Computed values

Calculations on the gas-phase dissociation Ir(Me-amd)(C2H4)2⁻ → Ir(Me-amd)(C2H4)⁻ + C2H4 (Me-amd: N,N'-dimethylacetamidinato) with ωB97M-V//ωB97X-D3(BJ) (remark: not checked against measurements) yield a 0 K dissociation energy of 1.08 eV.
With r2SCAN, we obtain for an ordered alloy with yttrium at a site fraction x = 1/6 on the aluminum sublattice of AlN (P6_3mc, #186) (wurtzite phase, neutral Al5YN6 cell with P31m symmetry, under uniaxial tensile stress in the [0001] direction) a transverse strain perpendicular to the loading direction and to [2-1-10] at 1% tensile strain of -0.2 %, a transverse strain perpendicular to the loading direction and to [2-1-10] at 2.5% tensile strain of -0.5 %, a transverse strain perpendicular to the loading direction and to [2-1-10] at 5% tensile strain of -1.0 %, a transverse strain perpendicular to the loading direction and to [2-1-10] at 7.5% tensile strain of -1.4 %, a transverse strain perpendicular to the loading direction and to [2-1-10] at 10% tensile strain of -1.7 % and a transverse strain perpendicular to the loading direction and to [2-1-10] at 12.5% tensile strain of -2.0 %.